Relaxed structures from a DFT study of Se on N's site at the threading edge (a-type) dislocation in GaN (P63mc)

They can include metastable forms and reference structures, such as a clean host or a free molecule. Learned potentials proposed many of the starting structures, and made any amorphous part.

The defect in the perfect supercell (Ga336N335Se, charge -1), relaxed in r2SCAN:
672
Lattice="17.5099 -19.2996 0 20.6935 19.2996 0 0 0 10.3674" pbc="T T T"
Ga 17.51 -11.927 0
Ga 3.2 1.829 0
Ga 35.003 1.829 0
Ga 17.509 -17.813 0.118
Ga 15.614 -14.528 0.118
Ga 19.406 -14.528 0.119
N 22.309 -14.698 1.949
N 14.31 -11.929 1.949
N 17.51 -11.938 1.95
N 20.71 -11.928 1.949
N 9.544 -9.187 1.949
N 25.477 -9.185 1.949
N 7.956 -6.433 1.949
N 11.138 -6.427 1.949
N 14.324 -6.428 1.949
N 17.51 -6.427 1.95
N 20.697 -6.427 1.949
N 23.883 -6.426 1.949
N 27.064 -6.431 1.949
N 30.245 -6.435 1.949
N 6.368 -3.679 1.949
N 9.55 -3.674 1.949
N 12.734 -3.673 1.949
N 15.918 -3.673 1.949
N 19.103 -3.672 1.949
N 22.287 -3.673 1.949
N 25.471 -3.673 1.949
N 28.652 -3.676 1.949
N 31.834 -3.681 1.949
N 1.598 -0.942 1.949
N 7.962 -0.92 1.95
N 11.145 -0.918 1.949
N 14.328 -0.918 1.949
N 17.511 -0.917 1.948
N 20.694 -0.917 1.948
N 23.876 -0.918 1.948
N 27.059 -0.919 1.949
N 30.241 -0.921 1.95
N 36.604 -0.943 1.949
N 3.191 1.834 1.95
N 9.557 1.839 1.949
N 12.738 1.838 1.949
N 15.92 1.838 1.948
N 19.102 1.838 1.948
N 22.284 1.838 1.948
N 25.465 1.838 1.949
N 28.647 1.838 1.949
N 35.012 1.834 1.95
N 11.152 4.596 1.949
N 14.331 4.595 1.948
N 17.511 4.594 1.948
N 20.692 4.593 1.948
N 23.872 4.594 1.948
N 27.052 4.595 1.949
N 33.404 4.6 1.949
N 15.92 7.35 1.948
N 19.101 7.349 1.948
N 22.283 7.349 1.948
N 9.56 7.356 1.949
N 12.739 7.352 1.948
N 25.464 7.35 1.949
N 28.644 7.353 1.949
N 11.147 10.11 1.949
N 14.328 10.105 1.948
N 17.51 10.103 1.948
N 20.692 10.103 1.948
N 23.875 10.104 1.948
N 27.057 10.107 1.949
N 15.916 12.858 1.949
N 19.1 12.857 1.949
N 22.285 12.857 1.949
N 25.469 12.859 1.949
N 17.51 -17.512 2.014
N 15.874 -14.679 2.014
N 19.146 -14.678 2.014
N 11.131 -11.941 1.951
N 23.89 -11.94 1.951
N 12.724 -9.179 1.95
N 15.915 -9.182 1.951
N 19.106 -9.182 1.951
N 22.296 -9.178 1.95
N 4.779 -0.925 1.951
N 33.424 -0.926 1.951
N 6.375 1.839 1.951
N 31.828 1.837 1.951
N 7.975 4.599 1.95
N 30.229 4.598 1.95
N 17.505 15.608 1.95
N 20.693 15.609 1.95
N 23.88 15.609 1.95
Ga 14.277 -15.639 2.61
Ga 17.51 -15.623 2.564
Ga 20.742 -15.638 2.61
Ga 12.719 -12.857 2.591
Ga 22.301 -12.856 2.591
Ga 15.907 -12.816 2.61
Ga 19.113 -12.816 2.61
Ga 11.134 -10.102 2.589
Ga 14.315 -10.087 2.593
Ga 17.51 -10.09 2.591
Ga 20.705 -10.087 2.593
Ga 23.887 -10.1 2.589
Ga 27.067 -10.106 2.588
Ga 28.654 -7.352 2.588
Ga 9.548 -7.349 2.588
Ga 12.729 -7.34 2.589
Ga 15.917 -7.341 2.589
Ga 19.104 -7.34 2.589
Ga 22.291 -7.339 2.589
Ga 25.473 -7.347 2.588
Ga 4.781 -4.606 2.589
Ga 7.961 -4.596 2.588
Ga 11.142 -4.59 2.588
Ga 14.326 -4.589 2.588
Ga 17.511 -4.588 2.588
Ga 20.695 -4.588 2.588
Ga 23.879 -4.589 2.588
Ga 27.06 -4.594 2.588
Ga 30.241 -4.599 2.588
Ga 3.196 -1.859 2.593
Ga 35.006 -1.859 2.593
Ga 6.375 -1.844 2.589
Ga 9.555 -1.838 2.588
Ga 12.737 -1.836 2.588
Ga 15.919 -1.835 2.588
Ga 19.102 -1.835 2.588
Ga 22.285 -1.835 2.588
Ga 25.467 -1.836 2.588
Ga 28.648 -1.84 2.588
Ga 31.828 -1.845 2.589
Ga 1.629 0.884 2.61
Ga 4.791 0.911 2.591
Ga 7.969 0.917 2.589
Ga 11.149 0.919 2.588
Ga 14.329 0.92 2.588
Ga 17.511 0.92 2.588
Ga 20.693 0.92 2.588
Ga 23.874 0.919 2.588
Ga 27.055 0.918 2.588
Ga 30.234 0.915 2.589
Ga 33.412 0.91 2.591
Ga 36.574 0.884 2.61
Ga 6.392 3.676 2.593
Ga 9.565 3.676 2.589
Ga 12.742 3.676 2.588
Ga 15.921 3.675 2.588
Ga 19.102 3.675 2.588
Ga 22.282 3.675 2.588
Ga 25.462 3.675 2.588
Ga 28.639 3.675 2.589
Ga 31.812 3.675 2.593
Ga 7.971 6.437 2.589
Ga 11.15 6.434 2.588
Ga 14.33 6.432 2.588
Ga 17.511 6.431 2.588
Ga 20.692 6.43 2.588
Ga 23.873 6.431 2.588
Ga 27.053 6.433 2.588
Ga 30.232 6.436 2.589
Ga 12.737 9.189 2.588
Ga 15.918 9.186 2.588
Ga 19.101 9.185 2.588
Ga 22.283 9.185 2.588
Ga 25.466 9.187 2.588
Ga 28.647 9.191 2.588
Ga 14.324 11.942 2.588
Ga 17.508 11.939 2.588
Ga 20.692 11.939 2.588
Ga 23.877 11.94 2.588
Ga 27.061 11.943 2.588
Ga 15.911 14.693 2.589
Ga 19.099 14.691 2.589
Ga 22.287 14.691 2.589
Ga 20.693 17.443 2.591
N 14.294 -15.635 4.545
N 17.51 -15.623 4.536
N 20.726 -15.634 4.545
N 12.728 -12.862 4.543
N 22.293 -12.861 4.543
N 15.912 -12.832 4.545
N 19.108 -12.832 4.545
N 11.138 -10.105 4.542
N 14.32 -10.095 4.544
N 17.51 -10.099 4.545
N 20.7 -10.095 4.544
N 23.883 -10.103 4.542
N 27.064 -10.107 4.541
N 28.653 -7.352 4.54
N 9.549 -7.35 4.541
N 12.732 -7.343 4.541
N 15.918 -7.344 4.542
N 19.103 -7.344 4.542
N 22.289 -7.342 4.541
N 25.471 -7.348 4.541
N 4.78 -4.602 4.541
N 7.961 -4.596 4.541
N 11.143 -4.591 4.541
N 14.327 -4.59 4.541
N 17.511 -4.59 4.541
N 20.694 -4.59 4.541
N 23.878 -4.59 4.54
N 27.06 -4.594 4.54
N 30.242 -4.598 4.541
N 3.192 -1.85 4.544
N 35.011 -1.851 4.544
N 6.372 -1.841 4.542
N 9.554 -1.837 4.541
N 12.737 -1.836 4.54
N 15.919 -1.835 4.54
N 19.102 -1.835 4.54
N 22.285 -1.835 4.54
N 25.467 -1.836 4.54
N 28.649 -1.839 4.541
N 31.831 -1.843 4.542
N 1.618 0.897 4.545
N 4.784 0.915 4.545
N 7.966 0.918 4.542
N 11.147 0.919 4.541
N 14.329 0.92 4.54
N 17.511 0.92 4.54
N 20.693 0.92 4.54
N 23.874 0.919 4.54
N 27.056 0.918 4.541
N 30.237 0.917 4.542
N 33.419 0.914 4.545
N 36.585 0.896 4.545
N 6.383 3.676 4.544
N 9.561 3.676 4.541
N 12.74 3.675 4.54
N 15.92 3.675 4.54
N 19.101 3.675 4.54
N 22.282 3.675 4.54
N 25.463 3.675 4.54
N 28.643 3.675 4.541
N 31.821 3.675 4.544
N 7.966 6.436 4.542
N 11.147 6.433 4.541
N 14.329 6.432 4.54
N 17.51 6.431 4.54
N 20.692 6.431 4.54
N 23.874 6.431 4.54
N 27.056 6.432 4.541
N 30.237 6.434 4.542
N 12.736 9.189 4.54
N 15.918 9.187 4.54
N 19.101 9.186 4.54
N 22.284 9.187 4.54
N 25.467 9.188 4.54
N 28.649 9.19 4.541
N 14.324 11.943 4.54
N 17.508 11.942 4.541
N 20.693 11.941 4.541
N 23.877 11.942 4.541
N 27.061 11.944 4.541
N 15.912 14.696 4.541
N 19.099 14.696 4.542
N 22.286 14.697 4.542
N 20.693 17.453 4.543
Ga 17.51 -17.511 5.108
Ga 15.875 -14.679 5.108
Ga 19.145 -14.679 5.108
Ga 22.312 -14.697 5.186
Ga 11.13 -11.941 5.18
Ga 14.308 -11.927 5.186
Ga 17.51 -11.928 5.193
Ga 20.712 -11.927 5.186
Ga 23.89 -11.94 5.18
Ga 9.544 -9.187 5.18
Ga 12.724 -9.178 5.181
Ga 15.915 -9.178 5.182
Ga 19.105 -9.178 5.182
Ga 22.296 -9.177 5.181
Ga 25.476 -9.185 5.18
Ga 7.957 -6.433 5.18
Ga 11.139 -6.427 5.18
Ga 14.324 -6.426 5.18
Ga 17.51 -6.425 5.18
Ga 20.696 -6.425 5.18
Ga 23.882 -6.426 5.18
Ga 27.063 -6.431 5.18
Ga 30.244 -6.436 5.18
Ga 6.37 -3.68 5.18
Ga 9.551 -3.675 5.18
Ga 12.735 -3.673 5.18
Ga 15.918 -3.672 5.18
Ga 19.103 -3.671 5.18
Ga 22.286 -3.672 5.18
Ga 25.47 -3.673 5.18
Ga 28.651 -3.677 5.18
Ga 31.832 -3.682 5.18
Ga 1.599 -0.945 5.186
Ga 4.783 -0.926 5.182
Ga 7.964 -0.921 5.18
Ga 11.146 -0.918 5.18
Ga 14.328 -0.917 5.179
Ga 17.511 -0.917 5.179
Ga 20.693 -0.917 5.179
Ga 23.876 -0.918 5.179
Ga 27.058 -0.919 5.18
Ga 30.238 -0.922 5.18
Ga 33.42 -0.927 5.182
Ga 36.603 -0.945 5.186
Ga 3.199 1.83 5.193
Ga 6.378 1.836 5.182
Ga 9.558 1.838 5.18
Ga 12.739 1.838 5.18
Ga 15.92 1.838 5.179
Ga 19.102 1.838 5.179
Ga 22.283 1.838 5.179
Ga 25.464 1.838 5.18
Ga 28.645 1.837 5.18
Ga 31.825 1.835 5.182
Ga 35.004 1.829 5.193
Ga 7.975 4.598 5.181
Ga 11.152 4.596 5.18
Ga 14.331 4.595 5.179
Ga 17.511 4.594 5.179
Ga 20.692 4.594 5.179
Ga 23.872 4.594 5.179
Ga 27.051 4.595 5.18
Ga 30.228 4.597 5.181
Ga 33.401 4.601 5.186
Ga 15.92 7.35 5.179
Ga 19.101 7.349 5.179
Ga 22.283 7.349 5.179
Ga 9.559 7.355 5.18
Ga 12.739 7.352 5.18
Ga 25.464 7.351 5.18
Ga 28.644 7.354 5.18
Ga 11.147 10.11 5.18
Ga 14.327 10.106 5.179
Ga 17.509 10.104 5.179
Ga 20.692 10.103 5.18
Ga 23.875 10.104 5.18
Ga 27.057 10.107 5.18
Ga 15.915 12.858 5.18
Ga 19.1 12.857 5.18
Ga 22.285 12.857 5.18
Ga 25.469 12.859 5.18
Ga 17.504 15.608 5.181
Ga 20.693 15.609 5.18
Ga 23.881 15.608 5.181
N 17.51 -17.513 7.06
N 15.874 -14.679 7.06
N 19.146 -14.678 7.06
N 22.303 -14.698 7.137
N 11.131 -11.941 7.133
N 14.312 -11.935 7.137
N 17.51 -11.946 7.148
N 20.708 -11.934 7.137
N 23.889 -11.94 7.133
N 9.544 -9.187 7.133
N 12.725 -9.18 7.132
N 15.917 -9.185 7.135
N 19.103 -9.184 7.135
N 22.295 -9.18 7.132
N 25.476 -9.185 7.133
N 7.956 -6.433 7.132
N 11.138 -6.428 7.132
N 14.325 -6.428 7.133
N 17.51 -6.428 7.133
N 20.696 -6.428 7.133
N 23.882 -6.427 7.132
N 27.064 -6.431 7.132
N 30.245 -6.435 7.132
N 6.367 -3.678 7.133
N 9.55 -3.674 7.132
N 12.734 -3.673 7.132
N 15.918 -3.673 7.132
N 19.102 -3.673 7.132
N 22.286 -3.673 7.132
N 25.471 -3.673 7.132
N 28.652 -3.676 7.132
N 31.834 -3.68 7.133
N 1.595 -0.937 7.137
N 4.778 -0.922 7.135
N 7.962 -0.919 7.133
N 11.145 -0.918 7.132
N 14.328 -0.918 7.132
N 17.511 -0.917 7.132
N 20.694 -0.918 7.132
N 23.876 -0.918 7.132
N 27.059 -0.919 7.132
N 30.241 -0.921 7.133
N 33.424 -0.923 7.135
N 36.607 -0.937 7.137
N 3.184 1.839 7.148
N 6.372 1.837 7.135
N 9.556 1.838 7.133
N 12.738 1.838 7.132
N 15.92 1.838 7.132
N 19.102 1.838 7.132
N 22.284 1.838 7.132
N 25.466 1.838 7.132
N 28.648 1.838 7.133
N 31.831 1.836 7.135
N 35.019 1.838 7.148
N 7.973 4.599 7.132
N 11.151 4.596 7.132
N 14.331 4.595 7.132
N 17.511 4.594 7.132
N 20.692 4.593 7.132
N 23.873 4.594 7.132
N 27.052 4.595 7.132
N 30.231 4.597 7.132
N 33.41 4.601 7.137
N 15.92 7.35 7.132
N 19.101 7.349 7.132
N 22.283 7.349 7.132
N 9.559 7.355 7.133
N 12.739 7.352 7.132
N 25.464 7.35 7.132
N 28.644 7.353 7.133
N 11.147 10.11 7.132
N 14.328 10.106 7.132
N 17.51 10.104 7.132
N 20.692 10.103 7.132
N 23.875 10.104 7.132
N 27.057 10.107 7.132
N 15.916 12.858 7.132
N 19.1 12.857 7.132
N 22.285 12.857 7.132
N 25.468 12.86 7.132
N 17.506 15.61 7.132
N 20.693 15.61 7.133
N 23.879 15.611 7.132
Ga 17.51 -15.623 7.361
Ga 14.307 -15.617 7.762
Ga 20.712 -15.616 7.762
Ga 12.718 -12.857 7.773
Ga 15.903 -12.853 7.762
Ga 19.117 -12.852 7.762
Ga 22.302 -12.856 7.773
Ga 11.134 -10.102 7.771
Ga 14.317 -10.09 7.769
Ga 17.51 -10.096 7.777
Ga 20.703 -10.089 7.769
Ga 23.886 -10.1 7.772
Ga 27.067 -10.106 7.771
Ga 28.654 -7.352 7.771
Ga 9.548 -7.349 7.771
Ga 12.73 -7.341 7.771
Ga 15.918 -7.342 7.772
Ga 19.103 -7.342 7.772
Ga 22.291 -7.34 7.771
Ga 25.473 -7.347 7.771
Ga 4.78 -4.605 7.771
Ga 7.961 -4.596 7.772
Ga 11.142 -4.59 7.771
Ga 14.326 -4.589 7.771
Ga 17.511 -4.589 7.772
Ga 20.695 -4.589 7.771
Ga 23.879 -4.589 7.771
Ga 27.06 -4.594 7.771
Ga 30.241 -4.598 7.771
Ga 3.194 -1.855 7.769
Ga 35.008 -1.856 7.769
Ga 6.373 -1.842 7.772
Ga 9.555 -1.838 7.772
Ga 12.737 -1.836 7.771
Ga 15.919 -1.835 7.771
Ga 19.102 -1.835 7.771
Ga 22.285 -1.835 7.771
Ga 25.467 -1.836 7.771
Ga 28.648 -1.84 7.772
Ga 31.829 -1.844 7.772
Ga 1.595 0.9 7.762
Ga 4.786 0.914 7.777
Ga 7.967 0.917 7.772
Ga 11.148 0.919 7.772
Ga 14.329 0.92 7.771
Ga 17.511 0.92 7.771
Ga 20.693 0.92 7.771
Ga 23.874 0.919 7.771
Ga 27.055 0.918 7.772
Ga 30.236 0.916 7.772
Ga 33.417 0.913 7.777
Ga 36.607 0.899 7.762
Ga 6.388 3.676 7.769
Ga 9.564 3.676 7.771
Ga 12.741 3.676 7.771
Ga 15.921 3.675 7.771
Ga 19.102 3.675 7.771
Ga 22.282 3.675 7.771
Ga 25.462 3.675 7.771
Ga 28.64 3.675 7.771
Ga 31.815 3.674 7.769
Ga 7.971 6.437 7.772
Ga 11.15 6.434 7.771
Ga 14.33 6.432 7.771
Ga 17.511 6.431 7.771
Ga 20.692 6.43 7.771
Ga 23.873 6.431 7.771
Ga 27.053 6.432 7.771
Ga 30.233 6.436 7.771
Ga 12.737 9.189 7.771
Ga 15.918 9.186 7.771
Ga 19.101 9.185 7.771
Ga 22.283 9.185 7.771
Ga 25.466 9.187 7.771
Ga 28.647 9.191 7.771
Ga 14.324 11.942 7.771
Ga 17.508 11.939 7.771
Ga 20.692 11.939 7.771
Ga 23.877 11.94 7.771
Ga 27.061 11.944 7.771
Ga 15.912 14.693 7.771
Ga 19.098 14.692 7.771
Ga 22.287 14.692 7.771
Ga 20.693 17.442 7.773
N 14.242 -15.619 9.726
Se 17.51 -15.623 9.7
N 20.778 -15.618 9.726
N 12.714 -12.854 9.729
N 22.307 -12.853 9.729
N 15.872 -12.795 9.726
N 19.148 -12.795 9.726
N 11.134 -10.1 9.725
N 14.31 -10.065 9.721
N 17.51 -10.096 9.729
N 20.711 -10.065 9.721
N 23.886 -10.098 9.725
N 27.066 -10.106 9.724
N 28.653 -7.352 9.724
N 9.549 -7.348 9.724
N 12.728 -7.334 9.723
N 15.918 -7.34 9.725
N 19.103 -7.339 9.725
N 22.293 -7.333 9.723
N 25.472 -7.346 9.724
N 4.786 -4.61 9.723
N 7.962 -4.596 9.724
N 11.142 -4.588 9.724
N 14.327 -4.588 9.724
N 17.511 -4.587 9.724
N 20.694 -4.588 9.724
N 23.879 -4.587 9.724
N 27.06 -4.593 9.724
N 30.24 -4.599 9.724
N 3.212 -1.874 9.721
N 34.99 -1.875 9.721
N 6.376 -1.843 9.725
N 9.556 -1.837 9.724
N 12.737 -1.835 9.724
N 15.92 -1.834 9.724
N 19.102 -1.834 9.724
N 22.285 -1.835 9.724
N 25.467 -1.836 9.724
N 28.647 -1.84 9.724
N 31.826 -1.844 9.725
N 1.63 0.844 9.726
N 36.573 0.843 9.726
N 4.786 0.914 9.729
N 7.969 0.916 9.725
N 11.149 0.919 9.724
N 14.33 0.92 9.724
N 17.511 0.92 9.724
N 20.692 0.92 9.724
N 23.874 0.919 9.724
N 27.054 0.918 9.724
N 30.234 0.914 9.725
N 33.417 0.913 9.729
N 6.414 3.67 9.721
N 9.571 3.674 9.723
N 12.743 3.675 9.724
N 15.921 3.675 9.724
N 19.101 3.675 9.724
N 22.281 3.675 9.724
N 25.46 3.674 9.724
N 28.632 3.673 9.723
N 31.79 3.669 9.721
N 7.973 6.436 9.725
N 11.15 6.433 9.724
N 14.329 6.431 9.724
N 17.51 6.431 9.724
N 20.692 6.43 9.724
N 23.873 6.431 9.724
N 27.053 6.432 9.724
N 30.231 6.435 9.725
N 12.736 9.188 9.724
N 15.918 9.186 9.724
N 19.101 9.185 9.724
N 22.284 9.186 9.724
N 25.466 9.187 9.724
N 28.648 9.191 9.724
N 14.322 11.94 9.724
N 17.507 11.939 9.724
N 20.692 11.939 9.724
N 23.878 11.94 9.724
N 27.063 11.942 9.724
N 15.906 14.688 9.723
N 19.097 14.69 9.725
N 22.289 14.691 9.725
N 20.693 17.437 9.729
Ga 22.372 -14.694 10.364
Ga 11.118 -11.934 10.366
Ga 14.275 -11.877 10.364
Ga 20.745 -11.876 10.364
Ga 23.902 -11.932 10.366
Ga 9.541 -9.184 10.364
Ga 12.715 -9.163 10.365
Ga 15.915 -9.172 10.365
Ga 19.105 -9.171 10.366
Ga 22.306 -9.162 10.365
Ga 25.48 -9.182 10.364
Ga 7.957 -6.433 10.363
Ga 11.136 -6.422 10.364
Ga 14.324 -6.423 10.364
Ga 17.51 -6.422 10.364
Ga 20.697 -6.422 10.364
Ga 23.885 -6.421 10.364
Ga 27.064 -6.43 10.363
Ga 30.244 -6.436 10.363
Ga 6.371 -3.682 10.364
Ga 9.552 -3.674 10.364
Ga 12.735 -3.671 10.363
Ga 15.919 -3.67 10.363
Ga 19.103 -3.67 10.363
Ga 22.287 -3.671 10.363
Ga 25.47 -3.672 10.363
Ga 28.65 -3.677 10.363
Ga 31.83 -3.684 10.364
Ga 1.626 -0.998 10.364
Ga 36.576 -0.999 10.364
Ga 4.788 -0.929 10.366
Ga 7.967 -0.922 10.364
Ga 11.147 -0.918 10.363
Ga 14.329 -0.917 10.363
Ga 17.511 -0.916 10.363
Ga 20.693 -0.917 10.363
Ga 23.875 -0.917 10.363
Ga 27.057 -0.919 10.363
Ga 30.236 -0.924 10.364
Ga 33.414 -0.931 10.366
Ga 6.384 1.833 10.366
Ga 9.561 1.837 10.364
Ga 12.74 1.838 10.363
Ga 15.921 1.838 10.363
Ga 19.102 1.838 10.363
Ga 22.283 1.838 10.363
Ga 25.463 1.838 10.363
Ga 28.642 1.836 10.364
Ga 31.819 1.832 10.366
Ga 7.993 4.599 10.365
Ga 11.158 4.596 10.364
Ga 14.333 4.594 10.363
Ga 17.512 4.594 10.363
Ga 20.691 4.593 10.363
Ga 23.87 4.594 10.363
Ga 27.046 4.595 10.364
Ga 30.21 4.598 10.365
Ga 33.342 4.605 10.364
Ga 15.92 7.349 10.363
Ga 19.101 7.348 10.363
Ga 22.282 7.349 10.363
Ga 9.564 7.357 10.364
Ga 12.74 7.352 10.363
Ga 25.462 7.35 10.363
Ga 28.64 7.355 10.364
Ga 11.148 10.111 10.363
Ga 14.327 10.104 10.363
Ga 17.509 10.102 10.363
Ga 20.692 10.101 10.363
Ga 23.875 10.103 10.363
Ga 27.056 10.106 10.364
Ga 15.913 12.853 10.364
Ga 19.099 12.851 10.364
Ga 22.285 12.852 10.364
Ga 25.472 12.854 10.364
Ga 17.496 15.592 10.365
Ga 20.693 15.594 10.365
Ga 23.889 15.592 10.365
